bare θ-TaN(0001), ending in Ta, surface Ta atom (bonded to H and 3 N, and to O of the adsorbate; level with the adsorbate-free surface's top heavy atom; one of 2 alike) beside reacted EtOH (split into C2H5O (on Ta) and H (on Ta)), 1.12 nm⁻² coverage by r2SCAN ΔSCF on r2SCAN+rVV10 geometries (remark: its lab check passed, but had no case like this; the surface is metastable, as it has a lower form; other products may be lower) => core-level Ta 4f7/2 binding-energy shift (relative to the substrate's own line) -0.47 eV, initial-state part of the Ta 4f7/2 shift (relative to the substrate's own line) -0.03 eV, final-state (screening) part of the Ta 4f7/2 shift (relative to the substrate's own line) -0.44 eV